Calculations on AlH2(hfac) adsorbed on Al/Cu-terminated θ-CuAl2(101) (hfac: hexafluoroacetylacetonate) with rev-vdW-DF2 yield a longest Al-O bond length in the adsorbate of 1.87 Å, a longest O-C bond length in the adsorbate of 1.45 Å, a r_max(C–C), adsorbate-internal bonds of 1.53 Å and a longest C-F bond length in the adsorbate of 1.36 Å.